Compound  Case  Theory  Remark  Result
amorphous oxide with a metal composition of In:Ga:Zn = 5:1:3  O atom (bonded to 2 In and 1 Ga; 3.28 Å from the defect) at an O vacancy (charge +2; the missing O was bonded to 2 In and 2 Zn; nearest metals Zn at 2.4 Å, In at 2.6 Å, Zn at 2.6 Å, In at 2.7 Å and In at 3.3 Å)  r2SCAN meta-GGA  such values missed their lab check; a learned potential made the glass; includes a lasting rearrangement of the glass  electric quadrupole coupling constant C_Q of the O-17 nucleus 3.92 MHz; asymmetry η$_Q$ of the quadrupole coupling tensor 0.33
amorphous-phase Ga$_2$O$_3$  O atom (bonded to 3 Ga at 1.84 to 1.91 Å), sample 7, generated by quenching, no defect introduced  LAK on r²SCAN geometries  such values missed their lab check; a learned potential made the glass  electric quadrupole coupling constant C_Q of the O-17 nucleus 4.94 MHz
amorphous indium gallium oxide with an atomic In:Ga ratio of 2:1  O atom (bonded to 2 In and 2 Ga; 3.36 Å from the defect) at an O vacancy holding one H (charge +1; as H on metal; the missing O was bonded to 1 In and 2 Ga; nearest metals In at 1.6 Å, Ga at 1.9 Å, Ga at 3.2 Å, In at 3.2 Å and Ga at 3.3 Å)  r2SCAN meta-GGA  such values missed their lab check; a learned potential made the glass; includes a lasting rearrangement of the glass  electric quadrupole coupling constant C_Q of the O-17 nucleus 1.83 MHz; asymmetry η$_Q$ of the quadrupole coupling tensor 0.83
amorphous In-Ga-Zn oxide (In:Ga:Zn = 2:1:2)  O atom (bonded to 3 In and 1 Zn; 2.72 Å from the defect) at two interstitial H from a split H2 (charge 0; as one H on metal and a hydroxyl; the metals nearest to either H are Zn at 1.6 Å, In at 2.7 Å, In at 2.8 Å, Zn at 2.8 Å and In at 3.1 Å)  r2SCAN meta-GGA  such values missed their lab check; a learned potential made the glass  electric quadrupole coupling constant C_Q of the O-17 nucleus -2.87 MHz; asymmetry η$_Q$ of the quadrupole coupling tensor 0.77
amorphous In-Zn oxide (In:Zn = 1:2)  O atom (bonded to 1 In and 3 Zn; 3.46 Å from the defect) at interstitial H (charge +1; as a hydroxyl; nearest metals Zn at 2.4 Å, Zn at 2.5 Å, Zn at 2.5 Å, In at 2.6 Å and Zn at 2.6 Å)  LAK on r²SCAN geometries  such values missed their lab check; a learned potential made the glass  electric quadrupole coupling constant C_Q of the O-17 nucleus -2.13 MHz
amorphous In-Ga-Zn oxide (In:Ga:Zn = 3:2:1)  O atom (bonded to 2 In and 2 Ga; 2.57 Å from the defect) at an O vacancy holding one H (charge -1; as H on metal; the missing O was bonded to 1 In, 2 Ga and 1 Zn; nearest metals Ga at 1.8 Å, Ga at 2.2 Å, In at 2.5 Å, Ga at 3.0 Å and Zn at 3.2 Å)  HSE06 on r²SCAN geometries  such values missed their lab check; a learned potential made the glass; it may ionize in a larger cell; metals trap two of the electrons, and in HSE06 such forms are almost never as stable as charge +1; includes a lasting rearrangement of the glass  electric quadrupole coupling constant C_Q of the O-17 nucleus 3.55 MHz
amorphous oxide with a metal composition of In:Ga:Zn = 5:1:6  O atom (bonded to 1 In and 2 Zn; 3.37 Å from the defect) at an O vacancy holding two H (charge 0; as two H on metals; the missing O was bonded to 1 In and 2 Zn; nearest metals Zn at 1.9 Å, In at 2.1 Å, Zn at 2.1 Å, Zn at 2.8 Å and Zn at 3.0 Å)  LAK on r²SCAN geometries  such values missed their lab check; a learned potential made the glass; includes a lasting rearrangement of the glass  electric quadrupole coupling constant C_Q of the O-17 nucleus 3.93 MHz
amorphous oxide with a metal composition of In:Ga:Zn = 3:1:1  O atom (bonded to 1 In and 2 Ga at 1.83 to 2.11 Å), sample 5, generated by quenching, no defect introduced  LAK on r²SCAN geometries  such values missed their lab check; a learned potential made the glass  electric quadrupole coupling constant C_Q of the O-17 nucleus 4.38 MHz
amorphous oxide with a metal composition of In:Ga:Zn = 2:1:3  O atom (bonded to 2 In and 1 Zn; 2.81 Å from the defect) at an O vacancy (charge 0; the missing O was bonded to 3 In and 1 Zn; nearest metals In at 1.7 Å, Zn at 1.9 Å, In at 2.5 Å, In at 2.6 Å and In at 3.2 Å)  HSE06 on r²SCAN geometries  such values missed their lab check; a learned potential made the glass; includes a lasting rearrangement of the glass  electric quadrupole coupling constant C_Q of the O-17 nucleus 5.92 MHz
amorphous indium gallium oxide with an atomic In:Ga ratio of 1:2  O atom (bonded to 1 In and 3 Ga; to 1 In and 2 Ga without the defect; 3.28 Å from the defect) at an O vacancy holding two H (charge +2; as one H on metal and a hydroxyl; the missing O was bonded to 2 In and 1 Ga; nearest metals Ga at 1.9 Å, In at 2.3 Å, In at 2.4 Å, In at 3.4 Å and Ga at 3.5 Å)  r2SCAN meta-GGA  such values missed their lab check; a learned potential made the glass; includes a lasting rearrangement of the glass  electric quadrupole coupling constant C_Q of the O-17 nucleus 4.16 MHz; asymmetry η$_Q$ of the quadrupole coupling tensor 0.37
amorphous In-Ga-Zn oxide (In:Ga:Zn = 1:3:2)  O atom (bonded to 1 In, 1 Ga and 2 Zn; 3.04 Å from the defect) at an O vacancy with one H 3.9 Å away (charge -1; as H on metal; the missing O was bonded to 1 Ga and 3 Zn; the metals nearest to the vacant site are Ga at 1.6 Å, Zn at 1.6 Å, Ga at 2.0 Å, Ga at 3.2 Å and Ga at 3.3 Å)  HSE06 on r²SCAN geometries  such values missed their lab check; a learned potential made the glass; it may ionize in a larger cell; metals trap two of the electrons, and in HSE06 such forms are almost never as stable as charge +1  electric quadrupole coupling constant C_Q of the O-17 nucleus -3.00 MHz
amorphous indium zinc oxide with an atomic In:Zn ratio of 1:1  O atom (bonded to 2 In and 2 Zn at 2.05 to 2.12 Å), sample 5, generated by quenching, no defect introduced  r²SCAN with semicore states  such values missed their lab check; a learned potential made the glass  electric quadrupole coupling constant C_Q of the O-17 nucleus -2.93 MHz
amorphous indium zinc oxide with an atomic In:Zn ratio of 1:5  O atom (bonded to 3 In and 1 Zn; 3.58 Å from the defect) at interstitial H (charge -1; as H on metal; nearest metals In at 1.8 Å, Zn at 2.7 Å, In at 2.8 Å, Zn at 2.9 Å and Zn at 2.9 Å)  HSE06 on r²SCAN geometries  such values missed their lab check; a learned potential made the glass; usually not the lowest form at this charge; includes a lasting rearrangement of the glass  electric quadrupole coupling constant C_Q of the O-17 nucleus 2.90 MHz
amorphous gallium zinc oxide with an atomic Ga:Zn ratio of 1:1  O atom (bonded to 1 Ga and 3 Zn at 1.90 to 1.98 Å), sample 6, generated by quenching, no defect introduced  LAK on r²SCAN geometries  such values missed their lab check; a learned potential made the glass  electric quadrupole coupling constant C_Q of the O-17 nucleus 2.53 MHz
amorphous gallium zinc oxide with an atomic Ga:Zn ratio of 2:1  O atom (bonded to 2 Ga and 1 Zn; 3.80 Å from the defect) at an O vacancy (charge +2; the missing O was bonded to 2 Ga and 1 Zn; nearest metals Zn at 1.7 Å, Ga at 2.2 Å, Ga at 2.6 Å, Ga at 3.1 Å and Zn at 3.1 Å)  LAK on r²SCAN geometries  such values missed their lab check; a learned potential made the glass; includes a lasting rearrangement of the glass  electric quadrupole coupling constant C_Q of the O-17 nucleus 4.53 MHz
amorphous In-Zn oxide (In:Zn = 2:1)  O atom (bonded to 2 In and 2 Zn at 1.93 to 2.24 Å), defect-free, quenched sample 6  r²SCAN with semicore states  such values missed their lab check; a learned potential made the glass  electric quadrupole coupling constant C_Q of the O-17 nucleus 3.78 MHz
amorphous oxide with a metal composition of In:Ga:Zn = 2:1:1  O atom (bonded to 2 In, 1 Ga and 1 Zn at 1.82 to 2.40 Å), sample 8, generated by quenching, no defect introduced  LAK on r²SCAN geometries  such values missed their lab check; a learned potential made the glass  electric quadrupole coupling constant C_Q of the O-17 nucleus -2.95 MHz
low-density a-InGaZnO$_4$ (ρ = 5.24 g/cm³)  O atom (bonded to 4 In; 2.84 Å from the defect) at an O vacancy with one H 2.5 Å away (charge -1; as H on metal; the missing O was bonded to 1 In and 2 Zn; the metals nearest to the vacant site are Zn at 1.2 Å, In at 1.9 Å, Zn at 2.8 Å, Ga at 3.1 Å and Ga at 3.4 Å)  LAK on r²SCAN geometries  such values missed their lab check; a learned potential made the glass; metals trap two of the electrons, and in HSE06 such forms are almost never as stable as charge +1  electric quadrupole coupling constant C_Q of the O-17 nucleus 2.22 MHz
amorphous In-Zn oxide (In:Zn = 5:1)  O atom (of a hydroxyl; neighbours Zn at 1.91 Å (which has 3 O), Zn at 1.96 Å (4 O); H at 1.000 Å; 1.0 Å from the defect) at interstitial H (charge -1; as a hydroxyl; nearest metals Zn at 2.4 Å, Zn at 2.4 Å, Zn at 2.5 Å, In at 2.5 Å and In at 3.1 Å)  HSE06 on r²SCAN geometries  such values missed their lab check; a learned potential made the glass; metals trap two of the electrons, and in HSE06 such forms are almost never as stable as charge +1; includes a lasting rearrangement of the glass  electric quadrupole coupling constant C_Q of the O-17 nucleus 5.30 MHz; asymmetry η$_Q$ of the quadrupole coupling tensor 0.72
amorphous oxide with a metal composition of In:Ga:Zn = 1:4:1  O atom (bonded to 2 In and 1 Ga at 1.82 to 2.48 Å), sample 7, generated by quenching, no defect introduced  r²SCAN with semicore states  such values missed their lab check; a learned potential made the glass; the sign means little, as η is near 1  electric quadrupole coupling constant C_Q of the O-17 nucleus 4.74 MHz
amorphous Ga-Zn oxide (Ga:Zn = 5:1)  O atom (bonded to 3 Ga; 3.83 Å from the defect) at interstitial H (charge +1; as a hydroxyl; nearest metals Ga at 2.4 Å, Zn at 2.6 Å, Ga at 2.6 Å, Zn at 3.1 Å and Ga at 3.1 Å)  LAK on r²SCAN geometries  such values missed their lab check; a learned potential made the glass; includes a lasting rearrangement of the glass  electric quadrupole coupling constant C_Q of the O-17 nucleus 5.58 MHz
amorphous In-Ga oxide (In:Ga = 3:1)  O atom (bonded to 3 In; 2.93 Å from the defect) at an O vacancy (charge +2; the missing O was bonded to 3 In; nearest metals In at 2.4 Å, In at 2.6 Å, In at 2.8 Å, In at 2.8 Å and Ga at 2.9 Å)  r2SCAN meta-GGA  such values missed their lab check; a learned potential made the glass  electric quadrupole coupling constant C_Q of the O-17 nucleus 5.19 MHz; asymmetry η$_Q$ of the quadrupole coupling tensor 0.39
amorphous indium gallium oxide with an atomic In:Ga ratio of 1:5  O atom (neighbours Ga at 1.84 Å (which has 4 O), Ga at 1.89 Å (4 O), Ga at 2.24 Å (5 O); 3.41 Å from the defect) at an O vacancy holding one H (charge +1; as H on metal; the missing O was bonded to 3 Ga; nearest metals Ga at 1.8 Å, Ga at 2.0 Å, Ga at 2.1 Å, Ga at 3.1 Å and Ga at 3.6 Å)  r2SCAN meta-GGA  such values missed their lab check; a learned potential made the glass  electric quadrupole coupling constant C_Q of the O-17 nucleus 5.56 MHz; asymmetry η$_Q$ of the quadrupole coupling tensor 0.85
amorphous oxide with a metal composition of In:Ga:Zn = 1:1:4  O atom (bonded to 1 In and 2 Zn at 1.89 to 2.09 Å), sample 5, generated by quenching, no defect introduced  LAK on r²SCAN geometries  such values missed their lab check; a learned potential made the glass  electric quadrupole coupling constant C_Q of the O-17 nucleus 2.07 MHz